Simulation summary

Formula  Symmetry  System  Functional  Remark  Result
Zr2PdAg3Al2  P3m1  -  HSE06  -  average DOS within approximately ±0.2 eV of the Fermi level 0.347 states/eV per atom
BaNiGe$_2$  R$\bar{3}$m, #166  -  PBEsol  -  average DOS within approximately ±0.2 eV of the Fermi level 0.437 states/eV per atom; mean carrier speed at the Fermi energy 5.202 10⁵ m/s
TaCr2Ga  P4/mmm  -  r2SCAN+SOC  -  average DOS within approximately ±0.2 eV of the Fermi level 0.552 states/eV per atom; largest local magnetic moment (spin contribution) 2.291 μB; max. abs. orbital moment on a single atom 0.046 μB
CoNi$_5$Ir  I4mm, #107  -  PBEsol  -  average DOS within approximately ±0.2 eV of the Fermi level 1.542 states/eV per atom; spin polarisation in the vicinity of the Fermi level -53.97 %; largest local magnetic moment (spin contribution) 1.722 μB
Hf$_2$MgC  Cmcm, #63  lattice fixed to that of Hf$_2$ZnC  PBEsol  -  average DOS within approximately ±0.2 eV of the Fermi level 0.525 states/eV per atom
TiSn$_3$Se$_8$  -  two-dimensional crystal  LDA  -  average DOS within approximately ±0.2 eV of the Fermi level 0.178 states/eV per atom
Ti$_3$Pt  Cmcm, #63  -  r2SCAN  -  average DOS within approximately ±0.2 eV of the Fermi level 1.136 states/eV per atom; isotropic shear modulus μ (Hill approximation) 25.54 GPa; Young's modulus (Voigt–Reuss–Hill average) 72.12 GPa; ν$_H$ 0.412; longitudinal acoustic velocity (polycrystalline average) 4.524 km/s; speed of sound (shear waves, polycrystal) 1.751 km/s
Ga$_5$N$_3$PAs  R3m, #160  -  LAK  doubtful  average DOS within approximately ±0.2 eV of the Fermi level 0.046 states/eV per atom
Ag$_2$F$_3$  R$\bar{3}$c, #167  initial structure: R$\bar{3}$  MGGAC  -  average DOS within approximately ±0.2 eV of the Fermi level 0.440 states/eV per atom
Cr$_3$Al$_4$  I4/mmm, #139  -2.4% biaxial strain parallel to (001), zero out-of-plane strain  SCAN  -  average DOS within approximately ±0.2 eV of the Fermi level 0.314 states/eV per atom; spin polarisation in the vicinity of the Fermi level -18.39 %; largest local magnetic moment (spin contribution) 2.181 μB; E$_{strain}$ 19.09 meV/atom; direction-averaged in-plane stress σ$_{ip}$ (positive for tension) -10.07 GPa
Ca$_2$ZnSn$_2$  C2/m, #12  -  r2SCAN  -  average DOS within approximately ±0.2 eV of the Fermi level 0.227 states/eV per atom
CoGe2  P42/mnm  +3% biaxial strain in the (001) plane  r2SCAN+SOC  -  average DOS within approximately ±0.2 eV of the Fermi level 0.550 states/eV per atom
HfNbZn6  P4/mmm  -  r2SCAN+rVV10  -  average DOS within approximately ±0.2 eV of the Fermi level 0.456 states/eV per atom
TaNb$_9$  P4/mmm, #123  -1% (001) biaxial strain  LAK  doubtful: the k-mesh, or the interpolation on it, may be too coarse  average DOS within approximately ±0.2 eV of the Fermi level 1.427 states/eV per atom
IrCu$_5$  R32, #155  -1.5% (10$\bar{1}$0) biaxial strain  r2SCAN  -  average DOS within approximately ±0.2 eV of the Fermi level 0.431 states/eV per atom; E$_{strain}$ 4.344 meV/atom; direction-averaged in-plane stress σ$_{ip}$ (positive for tension) -3.743 GPa
AgSnGe$_2$Te$_4$  P2/m, #10  +1.5% [010] uniaxial strain  LDA  -  average DOS within approximately ±0.2 eV of the Fermi level 0.467 states/eV per atom